Task: estimate the PBEsol on HSE06 geometries result for a Hf substitutional on In paired with a Zn monovacancy in ZnGaInO4 (P2/m) (Ga and Zn ordered in rows, charge 0, spin 1/2, on the In site with 6 O at a mean 2.19 Å, about C1 symmetry, nucleus: O with 1 Ga at 1.89 Å and 1 Zn at 1.99 Å, with the most spin) (remark: this charge is never the stable one).
Answer: isotropic ¹⁷O hyperfine coupling a -20.4 MHz, axial ¹⁷O hyperfine coupling b (A∥ = a + 2b) -83.1 MHz, quadrupole coupling eQVzz/h of ¹⁷O -7.34 MHz and net spin on the atom (in its Voronoi cell) 0.568 electrons

Q: What does RPBE on r2SCAN geometries give for an extra V atom in amorphous Ta4N5 (relaxed from the largest voids, mean over sites) (remark: not checked against measurements; a learned potential made the glass; the glass settled further at some sites)?
A: The solution energy (against bulk V) is 0.02 eV.

Task: estimate the PBEsol (partly with r2SCAN force constants) + T-matrix and Boltzmann transport result for a P substitutional on O in alpha-BeO (-1 charge state, excluding phonon scattering by free carriers, isotropic average) (remark: the same calculation in r2SCAN missed its lab check on dopants that give free carriers; the defect's scattering is probably a little low; the change in the bonds probably reaches beyond the atoms calculated).
Answer: lattice thermal conductivity at 300 K (1e17 defects/cm³) 370 W/(m K), lattice thermal conductivity at 300 K (1e18 defects/cm³) 365 W/(m K), lattice thermal conductivity at 300 K (1e19 defects/cm³) 322 W/(m K), lattice thermal conductivity at 300 K (1e20 defects/cm³) 180 W/(m K) and lattice thermal conductivity at 300 K (1e21 defects/cm³) 65.5 W/(m K)

Task: estimate the ωB97X-D3(BJ) result for the abstraction reaction SiH2Cl2 + H → SiHCl2 + H2 in the gas phase.
Answer: H-H distance (new bond in the second product) 0.76 Å and H-H Mayer bond order (new bond in the second product) 1.00

Task: estimate the RPBE + dilute-defect thermodynamics with r2SCAN vibrations result for an Al self-interstitial in WAl5 (P6322) ((Al-Al)_Al split interstitial, lowest-energy form found) (remark: not checked against measurements).
Answer: log10 of the equilibrium concentration per lattice site at 400 °C (stoichiometric crystal) -29.5, log10 of the equilibrium concentration per lattice site at 400 °C (0.2 at.% excess Al) -28.3 and log10 of the equilibrium concentration per lattice site at 400 °C (0.2 at.% excess W) -30.9

Q: What does r2SCAN+rVV10//rev-vdW-DF2 give for adsorbed CH3N(CH3)CCH on Al/Ni-terminated NiAl(110) (remark: the same calculation in rev-vdW-DF2 missed its lab check on binding energies)?
A: The harmonic free energy of adsorption at 10 Pa (200 °C) is -1.34 eV, the harmonic free energy of adsorption at 10 Pa (300 °C) is -1.06 eV and the harmonic free energy of adsorption at 10 Pa (400 °C) is -0.78 eV.

Task: estimate the RPBE + Boltzmann transport result for Rh2CaGe2 (I4/mmm) (remark: the same calculation in r2SCAN missed its lab check).
Answer: phonon-limited resistivity at 295 K (along a) 18.6 μΩ cm, phonon-limited resistivity at 295 K (along c) 10.3 μΩ cm and phonon-limited resistivity at 295 K (averaged over directions) 14.6 μΩ cm

Task: estimate the LC-ωPBE-D3(BJ)/SMD//B3LYP-D4 with no outer waters result for the aqueous speciation reaction [Hf(OH)4(H2O)2] + H3PO4 = [Hf(HPO4)(OH)2(H2O)3] + H2O (ligand, in any protonation state: phosphate) (remark: not checked against measurements, and ωB97M-V/SMD's mean absolute error on binding constants is 8.1 log units).
Answer: log10 of the equilibrium constant at 25 °C 11.4

Q: What does LAK on r2SCAN geometries give for an In atom (neighbours O at 2.02, 2.03, 2.04 and 2.06 Å; nearest metal Ga at 3.42 Å; 2.32 Å from the defect) at an O vacancy (charge +1; the missing O was bonded to 2 In and 1 Ga; nearest metals Ga at 2.0 Å, In at 2.3 Å, In at 2.4 Å, Ga at 2.9 Å and In at 3.5 Å) in amorphous In-Ga oxide (In:Ga = 3:1) (remark: a learned potential made the glass; it may ionize in a larger cell; this form is never the stable one in HSE06)?
A: The net s spin on the atom (in its PAW sphere) is 0.005 electrons, the net p spin on the atom (in its PAW sphere) is 0.001 electrons and the net d spin on the atom (in its PAW sphere) is 0.003 electrons.

Q: What does RPBE//rev-vdW-DF2 give for the reaction AlH(CH3)2Br* → AlH(CH3)Br* + CH3* on Al/Sc-terminated Al3Sc(111) (remark: only an estimate, as no saddle converged; further bonds break past the saddle)?
A: The activation barrier from the adsorbed reactant is 1.08 eV.

Q: What does ωB97X-D3(BJ) give for the gas-phase reaction Al(CH3CH(CH3)O)(CH3)2 + cyclo[NHSiH2NHSiH2] → Al(NHSiH2NHSiH2CH3)(CH3CH(CH3)O)(CH3) (second reactant: a molecular model of a silazane ring of two Si; surface modeled: silicon nitride) (remark: the new group bends back onto the metal, which a surface may not allow; a structure keeps a stray imaginary mode)?
A: The reaction entropy at 298 K and 1 bar is -204.2 J/(mol K) and the zero-point contribution to the reaction enthalpy is 12.3 kJ/mol.

Q: What does B2GP-PLYP-D3(BJ)//ωB97X-D3(BJ) give for the gas-phase DEA reaction CuO2 + e⁻ → CuO⁻ + O (remark: not checked against measurements; the double hybrid and the other functionals disagree; a ground state's spin is unsure)?
A: The thermochemical threshold energy at 0 K is -0.29 eV.

Task: estimate the r2SCAN-D4//ωB97X-D3(BJ) result for the SnH3⁻ + NH2 channel of dissociative attachment to SnH3(NH2) in the gas phase (remark: not checked against measurements).
Answer: thermochemical threshold energy at 0 K 1.06 eV

Task: estimate the r2SCAN ΔSCF on r2SCAN+rVV10 geometries result for an O atom (in C4H10AlO; bonded to C and Al; accepting an H bond from O) of the adsorbed product of the step O-H* + AlMe2(OiPr) → O-AlMe(OiPr)* + CH4 on hydroxylated (0001) surface of α-Al2O3 with a bridging OH density of 15.3 nm⁻² (coverage 0.73 × 10¹⁴ cm⁻²) (remark: its lab check passed, but had no case like this; the product may have lower forms).
Answer: core-level O 1s binding energy (from the vacuum level of the adsorbate-free surface, calibrated to one measured line) 534.88 eV, core-level O 1s binding-energy shift (relative to the substrate's own line) 0.64 eV, initial-state part of the O 1s shift (relative to the substrate's own line) 0.25 eV and final-state (screening) part of the O 1s shift (relative to the substrate's own line) 0.39 eV

Q: What does r2SCAN give for interstitial O in amorphous In-Ga-Zn-O with an In:Ga:Zn atomic ratio of 2:1:2 (site of a peroxide dumbbell at defect charge 0, one O lying 1.95 Å from Zn and 2.14 Å from In, its partner 2.17 and 2.34 Å from two In atoms) (remark: a learned potential made the glass; not checked against measurements, and a related check on crystals missed; one site in one model)?
A: The transition level above valence band (0/-2) is 0.84 eV.

Task: estimate the ωB97X-D3(BJ) result for gaseous MeNH2⁺ (doublet, cation of: methylamine).
Answer: zero-point energy 1.682 eV, lowest harmonic wavenumber 71 cm-1 and highest harmonic wavenumber 3580 cm-1

Q: What does PBEsol ΔSCF on r2SCAN+rVV10 geometries give for an N atom (bonded to N and O) of intact adsorbed N2O on bare monoclinic HfO2(-111) (coverage 0.76 per nm²) (remark: not checked against measurements; less sure, as electrons probably drifted into a level that the hole pulls down)?
A: The core-level N 1s binding-energy shift (relative to N bonded to N and O in gaseous N2O) is -1.69 eV.

Task: estimate the r2SCAN+rVV10//rev-vdW-DF2 result for the surface reaction (CH3)2NNH2(ads) + O(ads) → CH3N(CH2)NH2(ads) + OH(ads) on Ru(0001) (remark: not checked against measurements).
Answer: reaction energy (each species adsorbed separately) 0.23 eV

Task: estimate the ωB97M(2)//PBE0-D3(BJ) result for the gas-phase reaction SiH2(NEt2)2 + H2O → SiH2(NEt2)(OH) + HNEt2 (remark: not checked against measurements; the barrier from the reactants' complex may be much higher).
Answer: activation enthalpy at 298 K (one step, from separated reactants) 62.1 kJ/mol

Q: What does HSE06 on r2SCAN geometries give for Be-doped InAs (F-43m, 5.6×10²⁰ cm⁻³, 3.12% of In sites substituted) (neutral dopants in a periodic supercell, lattice constants fixed at the undoped r2SCAN+rVV10 values, without SOC) (remark: this method missed its lab check)?
A: The rise of the absorption edge is 0.398 eV, the optical effective mass of the holes is 0.459 m_e and the unscreened plasma energy is 1.29 eV.

Q: What does r2SCAN ΔSCF on r2SCAN+rVV10 geometries give for a surface Ru atom (bonded to 6 Al and 4 Ru, and to Cl of the adsorbate; 0.2 Å above the adsorbate-free surface's top heavy atom; one of 3 alike) beside intact adsorbed SnCl4 on pristine RuAl(110) (coverage 1.00 × 10¹⁴ cm⁻²) (remark: its lab check passed, but had no case like this; partly dissociated, with a bond stretched by over 18%; at best metastable, as a reacted form is lower)?
A: The core-level Ru 3d5/2 binding-energy shift (relative to the substrate's own line) is 0.17 eV, the initial-state part of the Ru 3d5/2 shift (relative to the substrate's own line) is 0.30 eV and the final-state (screening) part of the Ru 3d5/2 shift (relative to the substrate's own line) is -0.13 eV.

Task: estimate the ωB97M-V//ωB97X-D3(BJ) result for the gas-phase dissociation CoCp(CO)(PH3) → Co(CO)(PH3) + Cp (remark: not checked against measurements).
Answer: bond dissociation energy at 0 K 3.23 eV

Q: What does r2SCAN+rVV10//rev-vdW-DF2 give for adsorbed cyclo-CCHCHCHCHCH on hexagonal MoSi2(10-11) with Si termination (remark: the same calculation in rev-vdW-DF2 missed its lab check)?
A: The formation energy (against CH4(g) and H2(g)) is 6.88 eV.

Task: estimate the HSE06 result for an O substitutional on C paired with a Si monovacancy in 4H-SiC (P63mc) (ground-state configuration in each charge state) (remark: not checked against measurements).
Answer: relaxation volume (charge 0) -0.7 Å³, slope of the formation energy with tensile biaxial strain in the (001) plane (charge 0) -22 meV/%, slope of the formation energy with tensile strain under uniaxial stress along [100] (charge 0, minimum over orientations) -36 meV/% and slope of the formation energy with tensile strain under uniaxial stress along [100] (charge 0, maximum over orientations) 45 meV/%